Computed values

## Ta$_2$W$_3$Ru$_4$ in P$\bar{3}$m1
LAK results
remark: doubtful: it includes the strain energy of another functional's geometry
E$_{form}$: 0.00 eV atom⁻¹

## Sr2CoRuFe2Si4 in C222
MACE-MPA-0 (machine-learned potential) results
B$_0$: 75 GPa